Computed values

Q: What does r2SCAN give for an O atom (bonded to 4 In; 3.98 Å from the defect) at interstitial H (charge -1; as a hydroxyl; nearest metals Ga at 2.3 Å, Ga at 2.6 Å, In at 2.6 Å, In at 2.9 Å and Ga at 3.1 Å) in amorphous indium gallium oxide with an atomic In:Ga ratio of 1:1 (remark: such values missed their lab check; a learned potential made the glass; metals trap two of the electrons, and in HSE06 such forms are almost never as stable as charge +1; includes a lasting rearrangement of the glass; the sign means little, as η is near 1)?
A: The quadrupole coupling C_Q of ¹⁷O is -1.61 MHz and the field-gradient asymmetry η is 0.91.

Task: estimate the HSE06 on r2SCAN geometries result for an O atom (bonded to 1 Ga and 2 Zn; to 1 Ga and 3 Zn without the defect; 2.76 Å from the defect) at an O vacancy (charge +2; the missing O was bonded to 4 Zn; nearest metals Zn at 2.4 Å, Zn at 2.5 Å, Zn at 2.7 Å, Zn at 2.8 Å and Zn at 3.2 Å) in amorphous gallium zinc oxide with an atomic Ga:Zn ratio of 1:2 (remark: such values missed their lab check; a learned potential made the glass).
Answer: quadrupole coupling C_Q of ¹⁷O 5.33 MHz

Task: estimate the r2SCAN result for an O atom (bonded to 1 In and 1 Ga at 1.81 to 2.08 Å) in amorphous In-Ga-Zn oxide (In:Ga:Zn = 2:1:1) (defect-free, quenched sample 8) (remark: such values missed their lab check; a learned potential made the glass; the sign means little, as η is near 1).
Answer: quadrupole coupling C_Q of ¹⁷O 4.15 MHz and field-gradient asymmetry η 1

Q: What does r2SCAN give for an O atom (bonded to 3 In; to 4 In without the defect; 2.93 Å from the defect) at interstitial H (charge -1; as a hydroxyl; nearest metals Zn at 2.2 Å, In at 2.4 Å, In at 2.5 Å, In at 2.7 Å and In at 3.1 Å) in amorphous indium zinc oxide with an atomic In:Zn ratio of 5:1 (remark: such values missed their lab check; a learned potential made the glass; the structure isn't a minimum in HSE06; it may ionize in a larger cell; metals trap two of the electrons, and in HSE06 such forms are almost never as stable as charge +1; includes a lasting rearrangement of the glass)?
A: The quadrupole coupling C_Q of ¹⁷O is 3.07 MHz and the field-gradient asymmetry η is 0.47.

Task: estimate the r2SCAN result for an O atom (bonded to 4 Ga at 1.85 to 2.16 Å) in am-Ga$_2$O$_3$ (defect-free quenched configuration #5) (remark: such values missed their lab check; a learned potential made the glass; the sign means little, as η is near 1).
Answer: quadrupole coupling C_Q of ¹⁷O 2.32 MHz and field-gradient asymmetry η 0.99

Q: What does r2SCAN give for an O atom (bonded to 4 In at 2.14 to 2.25 Å) in amorphous indium gallium oxide with an atomic In:Ga ratio of 3:1 (defect-free quenched configuration #5) (remark: such values missed their lab check; a learned potential made the glass)?
A: The quadrupole coupling C_Q of ¹⁷O is -1.51 MHz and the field-gradient asymmetry η is 0.22.

Task: estimate the HSE06 on r2SCAN geometries result for an O atom (bonded to 1 Ga and 2 Zn at 1.86 to 1.95 Å) in a-InGaZnO (In:Ga:Zn = 1:1:4) (defect-free quenched configuration #5) (remark: such values missed their lab check; a learned potential made the glass).
Answer: quadrupole coupling C_Q of ¹⁷O 5.90 MHz

Task: estimate the LAK on r2SCAN geometries result for an O atom (neighbours Ga at 1.92 Å (which has 5 O), In at 2.13 Å (6 O), In at 2.20 Å (5 O); 3.28 Å from the defect) at an O vacancy holding one H (charge -1; as H on metal; the missing O was bonded to 2 In and 2 Ga; nearest metals In at 1.8 Å, Ga at 2.0 Å, In at 2.1 Å, Ga at 2.5 Å and Ga at 3.7 Å) in amorphous indium gallium oxide with an atomic In:Ga ratio of 1:2 (remark: such values missed their lab check; a learned potential made the glass; metals trap two of the electrons, and in HSE06 such forms are almost never as stable as charge +1).
Answer: quadrupole coupling C_Q of ¹⁷O 4.83 MHz and field-gradient asymmetry η 0.43

Task: estimate the r2SCAN result for an O atom (neighbours In at 2.02 Å (which has 5 O), In at 2.13 Å (6 O), In at 2.16 Å (5 O), In at 2.51 Å (5 O); 2.73 Å from the defect) at an O vacancy holding one H (charge +1; as H on metal; the missing O was bonded to 2 In, 1 Ga and 1 Zn; nearest metals Ga at 1.8 Å, Zn at 2.1 Å, In at 2.2 Å, In at 2.5 Å and In at 3.4 Å) in a-InGaZnO (In:Ga:Zn = 3:2:1) (remark: such values missed their lab check; a learned potential made the glass).
Answer: quadrupole coupling C_Q of ¹⁷O 2.78 MHz and field-gradient asymmetry η 0.64

Q: What does r2SCAN give for an O atom (bonded to 2 Ga and 2 Zn; 3.24 Å from the defect) at an O vacancy holding two H (charge +2; as one H on metal and a hydroxyl; the missing O was bonded to 4 Zn; nearest metals Zn at 1.8 Å, Zn at 2.1 Å, Zn at 2.7 Å, Zn at 2.9 Å and Ga at 3.5 Å) in a-InGaZnO (In:Ga:Zn = 1:3:6) (remark: such values missed their lab check; a learned potential made the glass)?
A: The quadrupole coupling C_Q of ¹⁷O is 3.37 MHz and the field-gradient asymmetry η is 0.52.

Q: What does r2SCAN give for an O atom (bonded to 1 In and 3 Zn at 1.98 to 2.28 Å) in amorphous indium zinc oxide with an atomic In:Zn ratio of 1:5 (defect-free quenched configuration #6) (remark: such values missed their lab check; a learned potential made the glass; the sign means little, as η is near 1)?
A: The quadrupole coupling C_Q of ¹⁷O is 2.76 MHz and the field-gradient asymmetry η is 0.97.

Q: What does LAK on r2SCAN geometries give for an O atom (bonded to 3 In; to 4 In without the defect; 3.58 Å from the defect) at interstitial H (charge -1; as a hydroxyl; nearest metals In at 2.3 Å, In at 2.7 Å, In at 2.7 Å, In at 2.8 Å and In at 3.1 Å) in amorphous In2O3 (remark: such values missed their lab check; a learned potential made the glass; it may ionize in a larger cell; metals trap two of the electrons, and in HSE06 such forms are almost never as stable as charge +1; includes a lasting rearrangement of the glass; the sign means little, as η is near 1)?
A: The quadrupole coupling C_Q of ¹⁷O is 4.02 MHz.

Q: What does r2SCAN give for an O atom (bonded to 1 In and 3 Zn; to 1 In, 1 Ga and 2 Zn without the defect; 1.92 Å from the defect) at an O vacancy with two H 3.6 and 3.9 Å away (charge +2; as one H on metal and a hydroxyl; the missing O was bonded to 1 In and 3 Zn; the metals nearest to the vacant site are Zn at 1.7 Å, Zn at 2.2 Å, Zn at 2.2 Å, In at 2.5 Å and Zn at 3.0 Å) in a-InGaZnO (In:Ga:Zn = 2:1:3) (remark: such values missed their lab check; a learned potential made the glass)?
A: The quadrupole coupling C_Q of ¹⁷O is 1.65 MHz and the field-gradient asymmetry η is 0.30.

Q: What does HSE06 on r2SCAN geometries give for an O atom (bonded to 1 In, 1 Ga and 2 Zn; 3.79 Å from the defect) at interstitial H (charge -1; as a hydroxyl; nearest metals Ga at 2.5 Å, Zn at 2.5 Å, Zn at 2.6 Å, Ga at 2.7 Å and In at 2.9 Å) in a-InGaZnO (In:Ga:Zn = 1:3:2) (remark: such values missed their lab check; a learned potential made the glass; metals trap two of the electrons, and in HSE06 such forms are almost never as stable as charge +1; includes a lasting rearrangement of the glass)?
A: The quadrupole coupling C_Q of ¹⁷O is -4.46 MHz.

Task: estimate the r2SCAN result for an O atom (bonded to 3 In and 1 Ga; to 2 In and 1 Ga without the defect; 2.82 Å from the defect) at an O vacancy holding one H (charge +1; as H on metal; the missing O was bonded to 2 In and 2 Ga; nearest metals In at 1.9 Å, Ga at 2.0 Å, In at 2.1 Å, Ga at 2.9 Å and Ga at 3.6 Å) in amorphous In-Ga oxide (In:Ga = 2:1) (remark: such values missed their lab check; a learned potential made the glass; includes a lasting rearrangement of the glass).
Answer: quadrupole coupling C_Q of ¹⁷O -3.29 MHz and field-gradient asymmetry η 0.63

Q: What does r2SCAN give for an O atom (bonded to 2 In and 2 Zn; 3.47 Å from the defect) at an O vacancy holding one H (charge -1; as H on metal; the missing O was bonded to 3 In and 1 Zn; nearest metals In at 1.6 Å, In at 2.0 Å, Zn at 2.3 Å, In at 2.7 Å and In at 3.6 Å) in amorphous indium zinc oxide with an atomic In:Zn ratio of 1:3 (remark: such values missed their lab check; a learned potential made the glass; it may ionize in a larger cell; metals trap two of the electrons, and in HSE06 such forms are almost never as stable as charge +1)?
A: The quadrupole coupling C_Q of ¹⁷O is 1.61 MHz and the field-gradient asymmetry η is 0.87.

Task: estimate the HSE06 on r2SCAN geometries result for an O atom (bonded to 4 In; 2.59 Å from the defect) at an O vacancy (charge 0; the missing O was bonded to 3 In and 1 Zn; nearest metals In at 1.6 Å, Zn at 1.8 Å, In at 2.0 Å, In at 2.9 Å and In at 3.7 Å) in amorphous indium zinc oxide with an atomic In:Zn ratio of 2:1 (remark: such values missed their lab check; a learned potential made the glass; includes a lasting rearrangement of the glass).
Answer: quadrupole coupling C_Q of ¹⁷O 2.73 MHz

Q: What does HSE06 on r2SCAN geometries give for an O atom (bonded to 3 Ga at 1.84 to 1.93 Å) in a-InGaZnO (In:Ga:Zn = 1:4:1) (defect-free quenched configuration #8) (remark: such values missed their lab check; a learned potential made the glass)?
A: The quadrupole coupling C_Q of ¹⁷O is 5.97 MHz.

Task: estimate the LAK on r2SCAN geometries result for an O atom (neighbours Ga at 1.89 Å (which has 4 O), Zn at 1.92 Å (4 O), Zn at 2.04 Å (4 O); 3.27 Å from the defect) at interstitial H (charge -1; as H on metal; nearest metals In at 1.8 Å, In at 1.9 Å, Zn at 2.7 Å, Zn at 3.4 Å and In at 3.4 Å) in a-InGaZnO (In:Ga:Zn = 5:1:3) (remark: such values missed their lab check; a learned potential made the glass; usually not the lowest form at this charge; includes a lasting rearrangement of the glass).
Answer: quadrupole coupling C_Q of ¹⁷O 3.87 MHz and field-gradient asymmetry η 0.51

Q: What does r2SCAN give for an O atom (bonded to 4 Zn at 1.96 to 2.06 Å) (the higher in coupling of 2 such) in amorphous gallium zinc oxide with an atomic Ga:Zn ratio of 1:5 (defect-free quenched configuration #5) (remark: such values missed their lab check; a learned potential made the glass)?
A: The quadrupole coupling C_Q of ¹⁷O is 2.58 MHz and the field-gradient asymmetry η is 0.58.

Q: What does HSE06 on r2SCAN geometries give for an O atom (bonded to 2 In, 1 Ga and 1 Zn; 2.99 Å from the defect) at an O vacancy holding one H (charge -1; as H on metal; the missing O was bonded to 1 In and 2 Ga; nearest metals Ga at 1.6 Å, In at 1.7 Å, Ga at 2.1 Å, In at 3.5 Å and In at 3.6 Å) in a-InGaZnO (In:Ga:Zn = 4:1:1) (remark: such values missed their lab check; a learned potential made the glass; it may ionize in a larger cell; metals trap two of the electrons, and in HSE06 such forms are almost never as stable as charge +1)?
A: The quadrupole coupling C_Q of ¹⁷O is 2.77 MHz.

Q: What does HSE06 on r2SCAN geometries give for an O atom (bonded to 2 Ga and 1 Zn at 1.83 to 1.98 Å) in a-InGaZnO (In:Ga:Zn = 2:3:1) (defect-free quenched configuration #5) (remark: such values missed their lab check; a learned potential made the glass)?
A: The quadrupole coupling C_Q of ¹⁷O is 6.32 MHz.

Task: estimate the LAK on r2SCAN geometries result for an O atom (bonded to 1 In and 2 Ga; 3.13 Å from the defect) at interstitial H (charge +1; as a hydroxyl; nearest metals Ga at 2.4 Å, Ga at 2.5 Å, Ga at 2.6 Å, Ga at 2.8 Å and Ga at 3.1 Å) in amorphous indium gallium oxide with an atomic In:Ga ratio of 1:5 (remark: such values missed their lab check; a learned potential made the glass; includes a lasting rearrangement of the glass).
Answer: quadrupole coupling C_Q of ¹⁷O 6.11 MHz

Task: estimate the HSE06 on r2SCAN geometries result for an O atom (bonded to 2 In and 1 Ga; to 3 In and 1 Ga without the defect; 2.56 Å from the defect) at an O vacancy holding one H (charge +1; as H on metal; the missing O was bonded to 4 In; nearest metals In at 2.0 Å, In at 2.5 Å, In at 2.6 Å, In at 3.4 Å and In at 4.2 Å) in amorphous In-Ga-Zn oxide (In:Ga:Zn = 10:1:1) (remark: such values missed their lab check; a learned potential made the glass).
Answer: quadrupole coupling C_Q of ¹⁷O 3.17 MHz